Computed values

compound, symmetry, theory, Re εr at 633 nm wavelength, imaginary dielectric function ε2(633 nm)
CaPt5As, R-3, DFT (r2SCAN), -1.7, 25
ZrCu2Zn, Fm-3m, DFT (r2SCAN), -2.6, 13
Y4C2TeSe, P-6m2, DFT (r2SCAN), 9.9, 6.6
Rh4Zn3Si, R-3m, DFT (r2SCAN), 1.1, 17
Hg2Tl6Sb, P-62m, DFT (r2SCAN), -5.0, 33
ZrTe2, C2/m, r²SCAN+rVV10, 0.46, 16
Nb3IrN, Cmcm, DFT (r2SCAN), -0.13, 28
Hf2CrRh, P4/mmm, DFT (r2SCAN), 0.47, 17
NbW, P4/nmm, DFT (r2SCAN), -2.9, 24
La2Ga3Al3, Pm, DFT (r2SCAN), -9.4, 30
Y3Pt12Sb, P4/mmm, DFT (r2SCAN), 13, 24
HfTi2Ag, P4/mmm, DFT (r2SCAN), -8.5, 25
ZrNb6Sn6, P6/mmm, DFT (r2SCAN), 1.4, 22
Ca2Rh5AlSi2, P4/mbm, DFT (r2SCAN), 1.3, 19
GdMn2Ge2, I4/mmm, DFT (r2SCAN), 9.2, 16
CaPdZn2Ga, Imm2, DFT (r2SCAN), -14, 12
La3Rh2Zn2Si4, Immm, DFT (r2SCAN), 5.5, 19
SrPd2ZnAl, I-4m2, DFT (r2SCAN), -14, 10
TmPd2Ge, Pnma, DFT (r2SCAN), 4.2, 23
Ca3Rh2As4, C2/m, DFT (r2SCAN), -0.66, 14
Sr2PdZn3, Pmm2, DFT (r2SCAN), -11, 8.1
Sr4Zn2GaSi5, P-6m2, DFT (r2SCAN), 4.6, 8.7
Yb2IrGe2, C2/m, DFT (r2SCAN), 1.3, 16
Y4Au2Zn, R-3m, DFT (r2SCAN), -4.1, 9.2
SrCa3Mg3, Cmmm, DFT (r2SCAN), -7.9, 5.7
Ta5Nb4W, P4/mmm, DFT (r2SCAN), -2.5, 13
YbAuAl, Pnma, DFT (r2SCAN), -5.2, 18
Ta3NbCo2, Fmm2, DFT (r2SCAN), -1.8, 29
SrZn2Ga2, I4/mmm, DFT (r2SCAN), -15, 13
MgFe4Rh5, P4/mmm, DFT (r2SCAN), 5.0, 30
Y4BiSbSe2, P2/m, r²SCAN+rVV10, 5.6, 6.3
V6Ge2P, P-62m, DFT (r2SCAN), 2.6, 31